According to MACE-MPA-0 (machine-learned potential), orthorhombic ordered PtGe0.5Si0.5 (Pmc21) (uniaxial strain ∥ [010]: -0.75%) has a volume of 15.9 Å³/atom. According to HSEsol, orthorhombic Nb3VO8 (Cmmm) has a magnetic moment of 0.33 μB/atom. At the DFT (LDA) level, B2 IrAl (Pm-3m) shows a volume of 13.2 Å³/atom. According to DFT-PBE, monoclinic CsYCd8 (C2/m) has a volume of 33.0 Å³/atom.